GaPbO3 (gallium lead oxide) (#162) was studied in HSE, where its calculated smallest direct gap equals 0.936 eV.
As2S2Te (R3m) was studied in PBE0, where its calculated smallest direct gap equals 1.819 eV.
Within GGA-PBEsol, VNb4N5 (vanadium niobium nitride) (#187) is found to have an elastic constant C33 of 818.4 GPa, an elastic constant C44 of 231.4 GPa, a Poisson's ratio (Hill average) of 0.225, a longitudinal speed of sound in a polycrystal of 8.943 km/s, a transverse speed of sound in a polycrystal of 5.325 km/s and an elastic Debye temperature of 808.4 K.
Within MS0, Hf2ZrSiO8 (#82) is found to have an energy of formation of -3.50 eV/atom.
Within PET-OMat-S (machine-learned potential), Rb2CsKAg4S4 (C2/m) is found to have a bulk modulus of 30 GPa.
Within r²SCAN, the Sc-Ru-Ir compound Sc2Ru3Ir (#166) (on the lattice of Sc2Fe3Ir) is found to have a lowest optical phonon at the zone centre (negative if imaginary) of 75.48 cm⁻¹.
Within GGA-PBEsol, ZnSiN2 (#122) (+2.4% biaxial strain in the (001) plane) is found to have a lowest optical phonon at the zone centre (negative if imaginary) of 176.2 cm⁻¹, a mean electronic relative permittivity of 5.288, a mean lattice thermal conductivity at 300 K of 40.50 W/(m K), a lattice thermal conductivity across the c axis at 300 K of 39.44 W/(m K), a lattice thermal conductivity along the c axis at 300 K of 42.64 W/(m K) and a mean lattice thermal conductivity at 300 K with a single isotope of each element of 42.11 W/(m K).
Within r²SCAN, SrNiF6 (strontium nickel fluoride) (#166) (-3% biaxial strain in the (11-20) plane) is found to have a static permittivity of 8.7.